Simulation summary

gas-phase dissociation SiMe2(iBu) → SiMe2 + iBu | r2SCAN-D4//ωB97X-D3(BJ) (remark: not checked against measurements) | dissociation energy at 0 K: 2.66 eV
CuCl(PH<sub>3</sub>) → Cu(PH<sub>3</sub>) + Cl (gas phase) | r2SCAN-D4//ωB97X-D3(BJ) (remark: not checked against measurements) | dissociation energy at 0 K: 5.04 eV
the gas-phase dissociation CoCl2Br → CoCl2 + Br | r2SCAN-D4//ωB97X-D3(BJ) (remark: not checked against measurements) | dissociation energy at 0 K: 2.03 eV
gas-phase dissociation AlMe(OH)2 → AlMe(OH) + OH | B2GP-PLYP-D3(BJ)//ωB97X-D3(BJ) (remark: not checked against measurements) | dissociation energy at 0 K: 5.52 eV
gas-phase dissociation Si(OH)(OtBu)3 → Si(OtBu)3 + OH | PBE0-D3(BJ)//ωB97X-D3(BJ) (remark: not checked against measurements) | dissociation energy at 0 K: 5.65 eV
the gas-phase dissociation InPhCl2 → InPhCl + Cl | B2GP-PLYP-D3(BJ)//ωB97X-D3(BJ) (remark: not checked against measurements) | dissociation energy at 0 K: 3.90 eV
the gas-phase dissociation 1,4-C6H4(NH2)2 → C6H7N2 (SMILES [NH]c1ccc(N)cc1) + H, parent molecule: 1,4-diaminobenzene | r2SCAN-D4//ωB97X-D3(BJ) (remark: not checked against measurements) | dissociation energy at 0 K: 3.44 eV
gas-phase dissociation TeCl(SMe) → TeCl + SMe | ωB97M-V//ωB97X-D3(BJ) (remark: not checked against measurements) | dissociation energy at 0 K: 2.16 eV
SiF<sub>3</sub>Br → SiF<sub>2</sub>Br + F (gas phase) | CCSD(T)//ωB97X-D3(BJ) (remark: not checked against measurements) | dissociation energy at 0 K: 6.90 eV
CF<sub>4</sub> → CF<sub>3</sub> + F (gas phase) | ωB97M-V//ωB97X-D3(BJ) (remark: not checked against measurements) | dissociation energy at 0 K: 5.60 eV
gas-phase dissociation MoCp2Me → MoCp2 + CH3 | PBE0-D3(BJ)//ωB97X-D3(BJ) (remark: not checked against measurements) | dissociation energy at 0 K: 1.73 eV
loss of CF<sub>3</sub> from SiH<sub>2</sub>(CF<sub>3</sub>) to give SiH<sub>2</sub> in the gas phase | PBE0-D3(BJ)//ωB97X-D3(BJ) (remark: not checked against measurements) | dissociation energy at 0 K: 2.69 eV
gas-phase dissociation Ta(O)Me → TaO + CH3 | B2GP-PLYP-D3(BJ)//ωB97X-D3(BJ) (remark: not checked against measurements) | dissociation energy at 0 K: 2.55 eV
Ta–O bond in gas-phase TaO | r2SCAN-D4//ωB97X-D3(BJ) (remark: not checked against measurements; includes a large, rough spin-orbit shift; an atom's spin-orbit lowering may be too small) | dissociation energy at 0 K: 8.15 eV
gas-phase dissociation CH3CO → CH2=C=O + H, parent molecule: acetyl radical | CCSD(T)//ωB97X-D3(BJ) (remark: not checked against measurements) | dissociation energy at 0 K: 1.80 eV
the gas-phase dissociation SiH(NMe2)2 → SiH(NMe2) + NMe2 | PBE0-D3(BJ)//ωB97X-D3(BJ) (remark: not checked against measurements) | dissociation energy at 0 K: 2.25 eV
the gas-phase dissociation SF3Cl → SF3 + Cl | B2GP-PLYP-D3(BJ)//ωB97X-D3(BJ) (remark: not checked against measurements) | dissociation energy at 0 K: 2.24 eV
the gas-phase dissociation HCOOMe → O2CH + CH3, parent molecule: methyl formate | ωB97M-V//ωB97X-D3(BJ) (remark: not checked against measurements) | dissociation energy at 0 K: 3.87 eV
the gas-phase dissociation Me2CO → CH3CO + CH3, parent molecule: acetone | r2SCAN-D4//ωB97X-D3(BJ) (remark: not checked against measurements) | dissociation energy at 0 K: 3.30 eV
gas-phase dissociation Mo(NtBu)(NH2) → Mo(NtBu) + NH2 | B2GP-PLYP-D3(BJ)//ωB97X-D3(BJ) (remark: not checked against measurements; a ground state's spin is unsure; spin-contaminated) | dissociation energy at 0 K: 4.06 eV
gas-phase dissociation Ga(EtCp)Me → Ga(EtCp) + CH3 | r2SCAN-D4//ωB97X-D3(BJ) (remark: not checked against measurements) | dissociation energy at 0 K: 0.30 eV
loss of AsH<sub>3</sub> from WOCl<sub>4</sub>(AsH<sub>3</sub>) to give WOCl<sub>4</sub> in the gas phase | B2GP-PLYP-D3(BJ)//ωB97X-D3(BJ) (remark: not checked against measurements) | dissociation energy at 0 K: 0.52 eV
gas-phase dissociation Sn(NMe2)2 → Sn(NMe2) + NMe2 | PBE0-D3(BJ)//ωB97X-D3(BJ) (remark: not checked against measurements) | dissociation energy at 0 K: 2.41 eV
dissociation of IrOCl3 into IrCl3 and O in the gas phase | r2SCAN-D4//ωB97X-D3(BJ) (remark: not checked against measurements) | dissociation energy at 0 K: 4.17 eV